At the r2SCAN meta-GGA level, magnesium incorporated on the indium sublattice in wurtzite indium(III) nitride (net charge -1 e) shows a distance between Mg and its 4 nearest N neighbours of 2.10 Å and a stretching force constant between magnesium and each of its 4 nearest nitrogen atoms of 4.0 eV/Å².

At the r2SCAN meta-GGA level, interstitial Mg in beta-Si3N4 (P63/m) (charge +2) shows a distance between Mg and its 6 nearest N neighbours of 2.38 Å.

According to HSE06 hybrid DFT, a magnesium interstitial defect in α-gallium(III) nitride (net charge +2 e) has a distance between Mg and its 3 nearest N neighbours of 2.02 Å, a stretching force constant between magnesium and each of its 3 nearest nitrogen atoms of 6.0 eV/Å², a distance between Mg and its 3 nearest Ga neighbours of 2.34 Å, a stretching force constant between magnesium and each of its 3 nearest gallium atoms of 9.1 eV/Å², a d(Mg–N) for the 4th–6th nearest N atoms of 2.41 Å and a radial spring constant between magnesium and the 4th to 6th closest nitrogen atoms of -1.0 eV/Å².

According to HSE06 hybrid DFT, magnesium incorporated on the boron sublattice in zinc-blende boron nitride (net charge -1 e) has a distance between Mg and its 4 nearest N neighbours of 1.81 Å and a stretching force constant between magnesium and each of its 4 nearest nitrogen atoms of 21.6 eV/Å².